Simulation summary

potassium europium palladium oxide KEuPdO3 (C2/m)
functional: r2SCAN meta-GGA
closest Pd–O contact distance: 1.97 Å
closest Eu–O contact distance: 2.31 Å
closest K–O contact distance: 2.64 Å